Computed values

Crystal, System, Method, Remark, Result
bare W(110), "tetrakis(dimethylamido)zirconium adsorbed on a full inhibitor layer of butanethiol (bound by BuSH → C4H9S* + ½ H2; 6.1 per nm²), less one molecule per cell,, 1.48 nm² cell", transition-state theory on r²SCAN+rVV10, not checked against measurements; the reference layer relaxed to a lower form; with estimated vibrations, log10 of the rate constant of molecular desorption in s⁻¹ (150 °C) 12.0
a-SiO2 (4.1 OH/nm²), "tricarbonyl(trimethylenemethane)ruthenium adsorbed on a full inhibitor layer of octylphosphonic acid (bound by OctPO3H2 + OH* → PC8H18O3* + H2O; 4.1 per nm²), less one molecule per cell,, 1.45 nm² periodic slab model", transition-state theory on HSE06-D3(BJ)//r²SCAN+rVV10, not checked against measurements; one patch of a glass that a learned potential made; the reference layer relaxed to a lower form; the slab has a lower form; with estimated vibrations, log10 of the rate constant of molecular desorption in s⁻¹ (150 °C) 12.4
"Si0.5Ge0.5(100) with OH on each dimer's Si and H on its Ge, on alternate sides of the row", "tetrakis(dimethylamido)hafnium adsorbed, 1.22 nm² periodic slab model", transition-state theory on optB88-vdW//r²SCAN+rVV10, not checked against measurements; one random arrangement of the alloy, log10 of the rate constant of molecular desorption in s⁻¹ (150 °C) 11.1
bare TiN(100), "(1,3-cyclohexadiene)(p-cymene)ruthenium adsorbed on a full inhibitor layer of acetic acid (bound by AcOH → C2H3O2* + ½ H2; 5.6 per nm²), 1.78 nm² cell", transition-state theory on r²SCAN+rVV10, not checked against measurements; with estimated vibrations, log10 of the rate constant of molecular desorption in s⁻¹ (150 °C) 12.2
"AlN(0001), with NH2 on three in four of the top Al atoms and NH3 on the rest, carrying the product of N-H* + Ru(acac)2(CO)2 → N-Ru(acac)(CO)2* + Hacac", "H2 adsorbed, 1.00 nm² periodic slab model", transition-state theory on rev-vdW-DF2//r²SCAN+rVV10, not checked against measurements; the polar slab has an unscreened field; the precursor's own reaction is doubtful, log10 of the rate constant of molecular desorption in s⁻¹ (450 °C) 13.2
clean Ru(0001), "bis(ethylcyclopentadienyl)ruthenium adsorbed on a full inhibitor layer of imidazole (bound by imidazole → C3H3N2* + ½ H2; 4.4 per nm²), 1.57 nm² periodic slab model", transition-state theory on r²SCAN+rVV10, not checked against measurements; with estimated vibrations, log10 of the rate constant of molecular desorption in s⁻¹ (150 °C) 11.8
bare Co(0001), "HfCl4 adsorbed on a full inhibitor layer of butylphosphonic acid (bound by BuPO3H2 → PC4H10O3* + ½ H2; 5.4 per nm²), less one molecule per cell,, 1.47 nm² cell", transition-state theory on optB88-vdW//r²SCAN+rVV10, not checked against measurements; with estimated vibrations, log10 of the rate constant of molecular desorption in s⁻¹ (150 °C) 9.1; log10 of the rate constant of molecular desorption in s⁻¹ (250 °C) 10.5; log10 of the rate constant of molecular desorption in s⁻¹ (350 °C) 11.5
wurtzite CoO(0001) with 5.7 bridging OH per nm² (a model of cobalt's native oxide), "tricarbonyl(trimethylenemethane)ruthenium adsorbed on a full inhibitor layer of 3-hexyne (bound by hexyne + H* → C6H11*; 2.8 per nm²), 1.40 nm² cell", transition-state theory on optB88-vdW//r²SCAN+rVV10, not checked against measurements; this method nearly closes the oxide's gap; with estimated vibrations, log10 of the rate constant of molecular desorption in s⁻¹ (150 °C) 12.8
a-MoO3 with 4.1 OH/nm² (Mo native oxide model), "bis(ethylcyclopentadienyl)ruthenium adsorbed on a full inhibitor layer of acetic acid (bound by AcOH + OH* → C2H3O2* + H2O; 4.1 per nm²), 1.46 nm² periodic slab model", transition-state theory on rev-vdW-DF2//r²SCAN+rVV10, not checked against measurements; a structure isn't fully relaxed; its electronic state is in doubt; one patch of a glass that a learned potential made; the reference layer relaxed to a lower form; with estimated vibrations, log10 of the rate constant of molecular desorption in s⁻¹ (150 °C) 12.1
clean Cu(111), "triethylaluminium adsorbed on a full inhibitor layer of aniline (bound by aniline → C6H6N* + ½ H2; 5.4 per nm²), 1.48 nm² periodic slab model", transition-state theory on r²SCAN+rVV10, not checked against measurements; with estimated vibrations, log10 of the rate constant of molecular desorption in s⁻¹ (150 °C) 12.4
clean (001) surface of C54-TiSi2, "tetrakis(dimethylamido)hafnium adsorbed on a full inhibitor layer of ethanol (bound by EtOH → C2H5O* + H*; 5.1 per nm²), less one molecule per cell,, 1.57 nm² periodic slab model", transition-state theory on rev-vdW-DF2//r²SCAN+rVV10, not checked against measurements; the slab has a lower form; with estimated vibrations, log10 of the rate constant of molecular desorption in s⁻¹ (150 °C) 11.8
a-Al2O3 (7.2 OH/nm²), "GaCl3 adsorbed on a full inhibitor layer of (dimethylamino)trimethylsilane (bound by SiMe3(NMe2) + H* → SiC3H9* + C2H7N; 2.7 per nm²), less one molecule per cell,, 1.11 nm² periodic slab model", transition-state theory on ωB97M-V//r²SCAN+rVV10, not checked against measurements; one patch of a glass that a learned potential made; the slab has a lower form; with estimated vibrations, log10 of the rate constant of molecular desorption in s⁻¹ (150 °C) -7.6; log10 of the rate constant of molecular desorption in s⁻¹ (250 °C) -2.7; log10 of the rate constant of molecular desorption in s⁻¹ (350 °C) 0.7
amorphous Ta2O5 surface with 4.7 OH groups per nm² after bis(tert-butylimido)bis(dimethylamido)molybdenum reacts with O-H* to form O-Mo(NtBu)2(NMe2)* and release dimethylamine, "H2 adsorbed, 1.27 nm² periodic slab model", transition-state theory on r²SCAN+rVV10, not checked against measurements; one patch of a glass that a learned potential made; the reference surface relaxed to a lower form; the slab has a lower form, log10 of the rate constant of molecular desorption in s⁻¹ (350 °C) 13.0; log10 of the rate constant of molecular desorption in s⁻¹ (450 °C) 12.9
β-Si3N4(0001) covered with Cl (6.0 nm⁻²) and NH (6.0 nm⁻²), "tricarbonyl(trimethylenemethane)ruthenium adsorbed, 1.50 nm² periodic slab model", transition-state theory on optB88-vdW//r²SCAN+rVV10, not checked against measurements, log10 of the rate constant of molecular desorption in s⁻¹ (150 °C) 12.4
"clean CoSi2(111) whose top three atomic planes are Si, Co and Si, in that order", "HfCl4 adsorbed on a full inhibitor layer of butanethiol (bound by BuSH → C4H9S* + H*; 3.6 per nm²), 1.10 nm² periodic slab model", transition-state theory on optB88-vdW//r²SCAN+rVV10, not checked against measurements; with estimated vibrations, log10 of the rate constant of molecular desorption in s⁻¹ (150 °C) 11.2; log10 of the rate constant of molecular desorption in s⁻¹ (250 °C) 12.2; log10 of the rate constant of molecular desorption in s⁻¹ (350 °C) 12.9
amorphous HfO2 with 6.7 OH per nm², "tetrakis(dimethylamido)hafnium adsorbed on a full inhibitor layer of butyl(dimethylamino)dimethylsilane (bound by SiMe2(nBu)(NMe2) + H* → SiC6H15* + C2H7N; 2.5 per nm²), 1.19 nm² cell", transition-state theory on r²SCAN+rVV10, not checked against measurements; one patch of a glass that a learned potential made; with estimated vibrations, log10 of the rate constant of molecular desorption in s⁻¹ (150 °C) 11.7